Simulation summary

CuCoSeTe, sheet by PW91 => density of states within about 0.2 eV of the Fermi level 0.857 states/eV per atom, spin polarisation near the Fermi level -45.58 %, largest spin moment on one atom 1.761 μB
BiCsMo₂O₈ (P3̄m1) by r²SCAN => density 4.157 g/cm³, mean distance to the nearest neighbour 1.931 Å, lattice constant a 6.076 Å, lattice constant c 8.268 Å, mean distance from the Bi site to its 6 nearest neighbours 2.324 Å